DFT results

amorphous InGaZnO4 (cooled at 3 K/ps), O atom (bonded to 3 In and 1 Ga; 3.33 Å from the defect) at interstitial H (charge +1; as a hydroxyl; nearest metals Ga at 2.5 Å, Ga at 2.5 Å, In at 2.7 Å, In at 2.7 Å and In at 3.0 Å) / HSE06 on r²SCAN geometries (remark: such values missed their lab check; a learned potential made the glass) / quadrupole coupling C_Q of ¹⁷O 1.25 MHz
amorphous In-Ga-Zn oxide (In:Ga:Zn = 1:3:6), O atom (bonded to 1 In and 3 Zn; 2.82 Å from the defect) at an O vacancy holding one H (charge -1; as H on metal; the missing O was bonded to 2 Ga and 1 Zn; nearest metals Ga at 1.8 Å, Zn at 2.0 Å, Ga at 2.4 Å, Zn at 2.5 Å and Zn at 3.1 Å) / r²SCAN (remark: such values missed their lab check; a learned potential made the glass; it may ionize in a larger cell; metals trap two of the electrons, and in HSE06 such forms are almost never as stable as charge +1) / quadrupole coupling C_Q of ¹⁷O 2.06 MHz / field-gradient asymmetry η 0.13